DFT results

organosilicate glass (SiCOH) with one methyl group to three Si (modelled as Si30C10O55H30), one Kr atom, at one cell's lowest site, centred 2.74 Å from the nearest atom of the undisturbed glass, closest contact Kr to H 3.02 Å, at rest / r²SCAN+rVV10 (remark: the glass is a bond-switching model) / Bader charge on Kr: 0.01 e / maximum displacement magnitude among the glass matrix atoms: 0.44 Å / host strain energy: 0.02 eV